r2SCAN meta-GGA predicts that H at an interstitial site (H_i) in tetragonal niobium nitride (Nb4N3) (space group #139) (at 1 bar H2, assuming no compound formation) (remark: not checked against measurements; beyond the dilute limit, so only a formal value) has a log₁₀ ceq (dissolved H atoms per host atom, T = 100 °C) of 2.5, a log₁₀ ceq (dissolved H atoms per host atom, T = 400 °C) of -0.5 and a log₁₀ ceq (dissolved H atoms per host atom, T = 800 °C) of -1.8.